Simulation summary

We ran transition-state theory on optB88-vdW//r2SCAN+rVV10 on the reaction C5H4N* + H2 → pyridine + H* at a full inhibitor layer of pyridine (bound by pyridine → C5H4N* + H*; 3.8 per nm²) on bare C54-TiSi2(001) (1.57 nm² cell, gas at 10 Pa) (remark: r2SCAN+rVV10 missed its lab check on layers' densities and losses; may be too slow, as its settled product isn't used; other bonds change too; the slab has a lower form) and found that its Arrhenius activation energy of the gaseous product's desorption step, 250 °C is 1.31 eV and its decadic logarithm of the rate constant for release of the gaseous product from the surface in s⁻¹ at 250 °C is 4.5. We ran transition-state theory on r2SCAN+rVV10 on the reaction C8H18O3P* + H2 → OctPO3H2 + H* at a full inhibitor layer of octylphosphonic acid (bound by OctPO3H2 → PC8H18O3* + ½ H2; 5.4 per nm²) on bare (111) face of copper (1.48 nm² supercell, gas pressure 10 Pa) (remark: this method missed its lab check on layers' densities and losses; other bonds change too) and found that its Arrhenius activation energy of the gaseous product's desorption step, 250 °C is 1.26 eV, its log10 of the prefactor of desorption of the gaseous product in s⁻¹ at 250 °C is 23.3 and its decadic logarithm of the rate constant for release of the gaseous product from the surface in s⁻¹ at 250 °C is 11.2.